DFT results

## LaNi4Zn2 (space group I4/mmm), neutral Ni_Zn, simulation box of 28 atoms
GGA-PBEsol results
electronic DOS in a window of about ±0.4 eV centered on the Fermi energy: 0.942 states/eV per atom

## Al4B4N7P (space group Pm), Si_B (site 3 of 4), 12.5% Si substitution
HSE results
remark: doubtful: the k-mesh, or the interpolation on it, may be too coarse
electronic DOS in a window of about ±0.4 eV centered on the Fermi energy: 0.011 states/eV per atom

## Hf5CuSb3 (space group P63/mcm), Bi substituting for Sb, 1 in 12
HISS results
electronic DOS in a window of about ±0.4 eV centered on the Fermi energy: 0.407 states/eV per atom

## Mn3Co (space group I4/mmm)
BEEF-vdW results
electronic DOS in a window of about ±0.4 eV centered on the Fermi energy: 1.471 states/eV per atom
DOS spin polarization near E_F: 4.53 %
largest local magnetic moment (spin contribution): 0.309 μ_B

## Mg4Pd3In (space group P4/mmm), Tl_In, 25% Tl substitution
r2SCAN+SOC results
electronic DOS in a window of about ±0.4 eV centered on the Fermi energy: 0.322 states/eV per atom

## SrPdAuAsBi (space group P4/nmm)
rVV10 results
electronic DOS in a window of about ±0.4 eV centered on the Fermi energy: 0.434 states/eV per atom

## CaCuAs (space group P-6m2), neutral As vacancy, 24-atom cell
TASK results
electronic DOS in a window of about ±0.4 eV centered on the Fermi energy: 0.237 states/eV per atom

## Nb6NiAu (space group Pm-3), neutral V_Nb, simulation box of 32 atoms
r²SCAN results
electronic DOS in a window of about ±0.4 eV centered on the Fermi energy: 1.028 states/eV per atom

## ordered GaAs0.375Sb0.625 (space group P1)
GGA-PBEsol results
electronic DOS in a window of about ±0.4 eV centered on the Fermi energy: 0.052 states/eV per atom

## niobium diselenide (space group P63/mmc)
WC results
electronic DOS in a window of about ±0.4 eV centered on the Fermi energy: 0.630 states/eV per atom

## ScRhGe (space group Pnma), Hf substituting for Sc, 1 in 8
HSE results
electronic DOS in a window of about ±0.4 eV centered on the Fermi energy: 0.285 states/eV per atom

## A15 Mo3Al (space group Pm-3n), Sn_Al, 1 out of 8
r2SCAN+SOC results
electronic DOS in a window of about ±0.4 eV centered on the Fermi energy: 0.448 states/eV per atom

## Ca2Pd3Sb4 (space group I4/mmm), neutral Ca vacancy (12-fold site), 36-atom cell
GGA-PBEsol results
electronic DOS in a window of about ±0.4 eV centered on the Fermi energy: 0.462 states/eV per atom

## CaRhCu4 (space group F-43m), neutral V_Rh, simulation box of 24 atoms
optB88-vdW results
electronic DOS in a window of about ±0.4 eV centered on the Fermi energy: 0.409 states/eV per atom

## CaYAgAl (space group F-43m), neutral Al-on-Ag antisite, 32-atom cell
HSE12 results
electronic DOS in a window of about ±0.4 eV centered on the Fermi energy: 0.369 states/eV per atom

## NbSn2S6, sheet
optB88-vdW results
electronic DOS in a window of about ±0.4 eV centered on the Fermi energy: 0.276 states/eV per atom

## TaVPd10 (space group C2/m)
BEEF-vdW results
electronic DOS in a window of about ±0.4 eV centered on the Fermi energy: 0.817 states/eV per atom
DOS spin polarization near E_F: 25.82 %
largest local magnetic moment (spin contribution): 1.412 μ_B
ΔE_mix vs. Cmmm VPd5 and Cmmm TaPd5: -5.275 meV per atom

## Ti5In3 (space group Cmmm), neutral In_i, simulation box of 32 atoms
r²SCAN results
electronic DOS in a window of about ±0.4 eV centered on the Fermi energy: 1.058 states/eV per atom

## Y8C3NS4 (space group R-3m), neutral Y_i, simulation box of 32 atoms
HSE results
electronic DOS in a window of about ±0.4 eV centered on the Fermi energy: 0.179 states/eV per atom

## Pb2FeNbO6 (space group I4/mmm), Sn_Pb, 1 out of 6
BEEF-vdW results
remark: not the ground state
electronic DOS in a window of about ±0.4 eV centered on the Fermi energy: 0.138 states/eV per atom
DOS spin polarization near E_F: 3.87 %
total spin moment per cell: 14.95 μ_B
largest local magnetic moment (spin contribution): 3.995 μ_B

## Ta2Mo (space group P4/mmm)
r2SCAN+D3(BJ)-ATM results
electronic DOS in a window of about ±0.4 eV centered on the Fermi energy: 0.905 states/eV per atom

## Y2NO (space group R-3m)
HSEsol results
electronic DOS in a window of about ±0.4 eV centered on the Fermi energy: 0.210 states/eV per atom

## Co4InSe8 (space group F-43m)
r2SCAN+rVV10 results
electronic DOS in a window of about ±0.4 eV centered on the Fermi energy: 0.522 states/eV per atom

## Ca2Pt3Cu (space group R-3m), Li_Cu, 1 out of 4
r2SCAN+rVV10 results
electronic DOS in a window of about ±0.4 eV centered on the Fermi energy: 0.452 states/eV per atom